First-principles data

formula & symmetry & functional & refractive index at 589 nm (along a) & refractive index at 589 nm (along b) & refractive index at 589 nm (along c) \\
\hline
Sr2GeSe2S2 & Ama2 & r²SCAN+rVV10 shifted to the HSE06 gap & 2.44 & 2.33 & 2.44 \\